Calculated properties

When tetragonal AgAsCu₂Te₄ (I4̄2m) is calculated with r2SCAN, the bulk modulus B is 52 GPa.
When the (112̄2) surface of trigonal CdSb₂ (P3̄m1) is calculated with r2SCAN+D4, the vacuum work function is 4.59 eV.
When orthorhombic AgCaO₄V (Pnma) is calculated with r2SCAN, the modulus of rigidity (G) is 35 GPa and the elastic modulus (E) is 93 GPa.
We ran r2SCAN+U+rVV10 on R-phase bismuth ferrite and found that its net spin moment is 0.00 Bohr magnetons per atom. In experiments on BiFeO3 (perovskite), the saturation moment per atom is 0.01 μB (in a saturating field, 5 K, weak ferromagnetism of canted antiferromagnet, epitaxial film, SQUID magnetometry).
We ran r2SCAN+rVV10 on the (210) surface of RuAuBe2 (Fm-3m) and found that its vacuum work function is 4.73 eV.
When triclinic O₅SiV₂ (P1̄) is calculated with r2SCAN, the modulus of rigidity (G) is 86 GPa and the elastic modulus (E) is 219 GPa.
When cubic Al₂NZr₃ (P4₁32) is calculated with r2SCAN, the mass density is 5.64 g/cm3, the energy above the lowest-energy combination of other phases is 55 meV/atom, the cohesive energy of the solid is 5.81 eV/atom and the density of states at the Fermi level is 0.45 per eV per atom.
We ran PBEsol on monoclinic SeSi₂Te (Pm) (wavelength: 633, thickness: 10) and found that its CIE 1976 colour parameter b* is 10, its metric chroma (C*) is 10, its solar-weighted absorptance of a planar surface is 28 %, its visible light transmittance of a film 10 nm thick is 15 %, its hyperbolic bandwidth is 0.00 eV and its difference in reflectivity between polarization directions at a wavelength of 633 nm is 2 points.
When the (100) surface of monoclinic CaFeO₆SrTa (P2₁) is calculated with r2SCAN, the VBM depth below vacuum is 5.43 eV.
We ran r2SCAN on spinel magnesium thioaluminate and found that its κL along the highest-κ direction at room temperature (r2SCAN, BTE) is 10.59 W m⁻¹ K⁻¹.
When cubic Cu₂InTb (Fm3̄m) is calculated with r2SCAN+rVV10, for the best-conducting or the mean polarisation (remark: above a zero of ε1 at 1.79 eV that is too damped to count), the ħω_p of the lowest plasmon (most conductive polarisation or polarisation average) is 12.89 eV.
When monoclinic Hf₂Te (C2/m) is calculated with r2SCAN, from the Fermi surface, the average plasma frequency is 2.13 eV.
When α-ZnP2 (P43212) is calculated with AMSET without the carriers' screening of phonons (r2SCAN's bands fitted to HSE06's, with spin-orbit coupling), the AMSET electron drift mobility at T = 600 K is 58 cm²/Vs, the (S²σ)_max (n-type, T = 600 K, AMSET) is 31.2 μW/(cm K²), the AMSET thermopower at n = 10¹⁹ cm⁻³ and T = 600 K is -424 uV/K, the maximum figure of merit zT under electron doping at 600 K using an assumed lattice thermal conductivity is 0.89, the electron drift mobility along the second-best axis at T = 600 K from AMSET is 63 cm²/Vs and the 1/τ_POP (electrons, pure crystal, 600 K) is 31.0 per ps.
We ran r2SCAN on orthorhombic HfNb₅ (Cmmm) and found that its cell volume per atom is 18.7 Å³/atom.
We ran Boltzmann equation in PET-MAD, on a structure that the potential relaxed and DFT didn't on Ag2ZnSiSe4 (I-4) (temperature: 300, grain: 20) and found that its average κL at room temperature (MLIP, BTE) is 0.53 W m⁻¹ K⁻¹, its lattice thermal conductivity along the most conductive direction at room temperature from the Boltzmann transport equation with a machine-learned potential is 0.58 W m⁻¹ K⁻¹, its κL along the lowest-κ direction at room temperature (MLIP, BTE) is 0.44 W m⁻¹ K⁻¹, its lattice thermal conductivity anisotropy ratio κ_max/κ_min at room temperature (BTE, machine-learned potential) is 1.33, its isotopically pure mean κL at room temperature (MLIP, BTE) is 0.54 W m⁻¹ K⁻¹ and its avg. phonon linewidth/frequency (300 K, BTE, ML potential) is 5.88 %.
When Cu8Ge (I4/mmm) is calculated with r2SCAN, the r²SCAN fraction of the positive part of CTE(300 K) compensated by modes with γi < 0 is 0.00 %, the αV/3 at room temperature (r2SCAN, full QHA) is 18.4 ppm/°C and the mean linear CTE (300–1000 K) mismatch with 8 × 10⁻⁶/K (r2SCAN) is 9.17 ppm/°C.
When rhombohedral In₃Se₄ (R3̄m) is calculated with r2SCAN, the majority-minus-minority spin polarisation of the current is 0.00 %, the ωp,min over all directions is 1.03 eV, the intraband plasma frequency maximised over crystal directions is 3.97 eV, the resistivity–mean free path product is 39.8 10⁻¹⁶ Ω m², the ρ0λ along the optimal transport axis is 27.5 10⁻¹⁶ Ω m² and the resistivity times electron mean free path along the axis where the product is largest is 361.9 10⁻¹⁶ Ω m².
When the (332) surface of tetragonal CuInMg₄ (I422) is calculated with r2SCAN, the vacuum work function is 3.82 eV.
When tetragonal DyKSe₄ (P4/nbm) is calculated with r2SCAN+rVV10, the mass density is 5.45 g/cm3 and the energy above the lowest-energy combination of other phases is 1 meV/atom.
We ran isotropic Eliashberg theory in r2SCAN on orthorhombic B₂La₃N₄ (Immm) and found that its superconducting critical temperature Tc from the isotropic Eliashberg equations is 0.0 K.
When the (211) surface of tetragonal SiTi₂ (I4/mcm) is calculated with r2SCAN, the vacuum work function is 4.21 eV.
When monoclinic Cu₂S₂Se₂SiZn (Pc) (temperature: 600, bands: hse06, carriers: electrons, doping: 19) is calculated with derived from AMSET without the carriers' screening of phonons (r2SCAN's bands fitted to HSE06's, with spin-orbit coupling), and from the phonons' Boltzmann equation (r2SCAN), the dimensionless figure of merit at 600 K, optimised over electron concentration, with the phonon thermal conductivity scaled from 300 K is 0.178.
We ran r2SCAN on orthorhombic Er₄GaS₂ (Cmcm) and found that its mass density is 8.30 g/cm3, its energy above the lowest-energy combination of other phases is 7 meV/atom and its density of states at the Fermi level is 0.54 per eV per atom.
We ran r2SCAN on orthorhombic B₄Ta₃W (Amm2) and found that its principal plasma energy ratio ħω_p,mid/ħω_p,max is 0.92, its solar-weighted absorptance of a planar surface is 41 %, its visible light transmittance of a film 200 nm thick is 0.00 %, its localized surface plasmon resonance quality factor −ε1/ε2 at 555 nm is 0.05, its optical reflectivity at a wavelength of 555 nm is 55 % and its difference in reflectivity between polarization directions at a wavelength of 555 nm is 7 points.
When trigonal Li₃LuP₂ (P3̄m1) is calculated with r2SCAN, the lattice contribution to the thermal conductivity along a at room temperature (Boltzmann transport, r2SCAN functional) is 4.77 W m⁻¹ K⁻¹, the lattice contribution to the thermal conductivity along b at room temperature (Boltzmann transport, r2SCAN meta-GGA) is 4.77 W m⁻¹ K⁻¹, the c-axis phonon thermal conductivity κph at room temperature (Boltzmann transport equation, r²SCAN meta-GGA) is 3.48 W m⁻¹ K⁻¹, the phonon mean free path at 50% cumulative lattice thermal conductivity at room temperature (BTE, r2SCAN) is 42.7 nm, the isotopically pure average lattice thermal conductivity at room temperature (r2SCAN, BTE) is 4.40 W m⁻¹ K⁻¹ and the 4-phonon to total scattering rate ratio for heat-carrying modes (phonon BTE, r2SCAN, 300 K) is 8.4 %.
We ran r2SCAN on trigonal As₂CoO₆ (P3̄1m) and found that its bulk modulus B is 172 GPa.
We ran r2SCAN+U on LaMnGaO5 (Pbam) and found that its bulk modulus B is 179 GPa.
We ran the Boltzmann equation for a metal (r2SCAN, scaled by Ziman's formula, with PBEsol's spin-orbit correction) on tetragonal Ga₄Ta₂Y (I4/mmm) and found that its phonon contribution to the resistivity at 77 K from Ziman's formula with the r2SCAN functional and any spin-orbit coupling (SOC) correction is 6.05 micro-ohm cm.
When spinel CdS₄Sc₂ (carriers: electrons) is calculated with PBEsol, with the gap widened to HSE06's, the high-frequency dielectric constant with the band gap corrected to the HSE06 value is 6.2 and the static dielectric constant with the band gap corrected to the HSE06 value is 16.0.
We ran r2SCAN on PtAs (P63/mmc) and found that its bulk modulus B is 157 GPa.
When monoclinic La₂PSi (C2/m) is calculated with r2SCAN, the cell volume per atom is 29.2 Å³/atom.
When tetragonal Mo₄Si₃V (I4/mcm) is calculated with r2SCAN, from the optical spectrum, the free-carrier plasma frequency ωp is 3.08 eV.